Compound, Symmetry, Functional, Volume [Å³/atom]
Fe₃Co₃Ni₂Pd, P31m, DFT-PBEsol, 11.2